Calculated properties

formula; space group; functional; mean atomic volume [Å3/atom]
NbW; R-3m; MACE-MPA-0 (machine-learned potential); 17.6